kyawthuite (BiSbO4) (space group C2/c, no. 15) (gap: G0W0) was studied in MPB, on r²SCAN+rVV10 with the gap of G0W0@r²SCAN, where its shortest anomalous-dispersion wavelength λ_min of a waveguide equals 574 nm. Within MPB, on r²SCAN with the gap of HSE06, LaYAl2O6 (space group Pmn21) is found to have a shortest anomalous-dispersion wavelength λ_min of a waveguide of 511 nm.